Simulation summary

1. gaseous Fe(CO)3(NMe3), name: tricarbonyl(trimethylamine)iron: binary-encounter-Bethe (BEB) theory on Hartree-Fock orbitals with an ωB97M-V threshold (remark: not checked against measurements; Hartree-Fock's electronic state may differ from DFT's) Maxwellian electron-impact ionization rate coefficient at Te = 2 eV 9.7e-16 m³/s, Maxwellian electron-impact ionization rate coefficient at Te = 3 eV 4.8e-15 m³/s, Maxwellian electron-impact ionization rate coefficient at Te = 5 eV 2.4e-14 m³/s, Maxwellian electron-impact ionization rate coefficient at Te = 10 eV 1.2e-13 m³/s
2. conversion of adsorbed CCHCHCHCCHC and adsorbed oxygen into adsorbed CCHCCHCHCC and adsorbed OH on Ru(10-11): harmonic transition-state theory on rev-vdW-DF2 (remark: this method missed its lab check on barriers) log10 of the forward rate constant in site⁻¹ s⁻¹ at 200 °C and unit coverages -4.2, log10 of the forward rate constant in site⁻¹ s⁻¹ at 300 °C and unit coverages -1.2, log10 of the forward rate constant in site⁻¹ s⁻¹ at 400 °C and unit coverages 1.0, base-10 logarithm of the per-site reverse rate constant in s⁻¹ at 300 °C and unit coverages 4.2
3. stepped (0001) surface of 4H-SiC (bilayer step height), all other surface sites capped by H, reaction H(g) + CH3* → CH2* + H2(g) (abstraction by a radical) at a surface C atom at a step's edge, co-adsorbed H on an adjacent C, slab supercell with 2.62 nm² surface area per side: transition-state theory on RPBE//r2SCAN+rVV10 (remark: r2SCAN+rVV10 missed its lab check on barriers) log10 r (r in s⁻¹ per free site), from the gas phase at 1 Torr and 1100 °C 4.6, log10 r (r in s⁻¹ per free site), from the gas phase at 1 Torr and 1350 °C 4.8, log10 r (r in s⁻¹ per free site), from the gas phase at 1 Torr and 1600 °C 4.9
4. gas-phase reaction Si(CH3)3(N(CH3)2) + Si(NH2)(OSiH3)3 → Si(CH3)3(NHSi(OSiH3)3) + HN(CH3)2, second reactant: a molecular model of an amino group on oxide; surface modeled: silicon oxynitride: PW6B95-D3(BJ)//ωB97X-D3(BJ) (remark: not checked against measurements) activation enthalpy at 298 K relative to the separated reactants on the singlet surface 99.1 kJ mol⁻¹
5. silicon-I, O–S complex (O_i–S_Si), charge +2, Cs symmetry, local vibrational mode: the 2nd highest of 2, mainly a stretch of Si-O: RPBE at r2SCAN's lattice harmonic vibrational frequency (64-site supercell, single k-point) 623 cm⁻¹
6. a-SiO2 with a low mass density, one NH3 molecule, guest at the saddle point in one glass model's migration bottleneck, inside a ring with 8 Si and 8 O members, centred 2.74 Å from the nearest atom before gas insertion, tightest contact H to O 2.21 Å: r2SCAN+rVV10 (remark: the glass is a bond-switching model; the top is approximate, as no saddle converged) molecular Bader charge 0.01 e, longest intramolecular bond length 1.017 Å, maximum atomic displacement of the glass 0.17 Å, deformation energy of the glass 0.07 eV
7. Cl substituting for Al at the coincidence interface of IrAl(110) with Ta-terminated WC-type TaN(0001), one solute atom per 1.14 nm², matched at 9:16 surface cells, rotated by 5.9°, TaN strained by -0.4% and -4.2%: RPBE (remark: the same calculation in r2SCAN missed its lab check; an idealized interface, with no sites tried inside the TaN; the conductor would break within itself first) Δ(2γ_int) per solute atom in the Rice-Wang model, solute on the IrAl fracture surface (negative = embrittling) -2.08 eV
8. gas-phase addition MoO2(acac)2 + HCl → MoO(acac)2(OH)Cl, acac: acetylacetonate: ωB97M-V//ωB97X-D3(BJ) Eckart transmission coefficient for the highest-energy transition state at 100 °C 1, Eckart transmission coefficient for the highest-energy transition state at 200 °C 1, Eckart transmission coefficient for the highest-energy transition state at 300 °C 1, Eckart transmission coefficient for the highest-energy transition state at 400 °C 1